Simulation summary

With r2SCAN+rVV10 on rev-vdW-DF2 geometries, we obtain for an ordered monolayer of the alkyne C10H18 (Si-H* + R-C≡CH → Si-CH=CHR*, R = octyl) on Si(100)-(2×1):H with one H per dimer Si (Γ = 3.38 molecules nm⁻², 2/cell) (remark: not checked against measurements) an average reaction energy per adsorbate (uncoated surface and gas as reference, negative = favourable) of -2.70 eV.

Calculations on the reaction HF(g) → HF(surface, split or whole) on rearranged hydroxylated (OH-terminated) hexagonal La2O3(0001) surface at an adsorbed HF coverage of 6.7 nm⁻² (surface area of 1.20 nm² per cell) with rev-vdW-DF2//r2SCAN+rVV10 (remark: not checked against measurements; a rebuilt layer, which a real surface needn't reach) yield an integral reaction energy at this coverage, averaged from zero coverage of -1.81 eV and a ΔE_r averaged over the coverage interval starting at 5.0 nm⁻² and ending at this coverage of -1.49 eV.